SrCaAl in No. 63
functional: DFT-r2SCAN
principal component of the electric field gradient at the strontium site: -4.04 ×10²¹ V/m²
EFG asymmetry parameter η at the Sr site: 0.22
absolute value of the nuclear quadrupole coupling constant of strontium: 29.8 MHz
highest-frequency Sr NQR line: 4.94 MHz
principal component of the electric field gradient at the calcium site: 1.56 ×10²¹ V/m²
EFG asymmetry parameter η at the Ca site: 0.31

Sr4AuGa in P4/mmm, 197Au Mössbauer spectrum
functional: r²SCAN+rVV10
Mössbauer quadrupole splitting of gold: -0.15 mm/s
principal component of the electric field gradient at the gold site: -1.44 ×10²¹ V/m²
EFG asymmetry parameter η at the Au site: 0.00

WRh2Pt in Ama2
functional: DFT-r2SCAN
principal component of the electric field gradient at the platinum site: 2.47 ×10²¹ V/m²
EFG asymmetry parameter η at the Pt site: 0.76

K<sub>2</sub>AmTeO<sub>6</sub> in No. 225
functional: DFT-r2SCAN
average atomic basin volume of potassium from Bader analysis: 16.9 Å^3
average atomic basin volume of americium from Bader analysis: 15.4 Å^3
average atomic basin volume of tellurium from Bader analysis: 8.5 Å^3
average atomic basin volume of oxygen from Bader analysis: 14.0 Å^3

MgFe<sub>2</sub>Rh<sub>4</sub>Al in No. 123
functional: DFT-r2SCAN
b* (CIELAB color): -1

TiCoZn in No. 63
functional: r²SCAN + SOC
Ti orbital moment for magnetization along the a axis: 0.009 μ_B
Co orbital moment for magnetization along the a axis: 0.034 μ_B
Ti orbital moment for magnetization along the b axis: -0.001 μ_B
Co orbital moment for magnetization along the b axis: 0.036 μ_B

KAlP<sub>4</sub>O<sub>12</sub> in No. 12, 300 K
functional: DFT-r2SCAN
median free path of the heat carriers: 4.5 nm
median lifetime of heat-carrying phonons: 2.1 ps

HfTa<sub>3</sub>Fe<sub>8</sub> in No. 160
functional: r²SCAN + SOC
Hf orbital magnetic moment (spin quantization axis along c): -0.035 μ_B
Hf orbital moment for magnetization along the a axis: -0.037 μ_B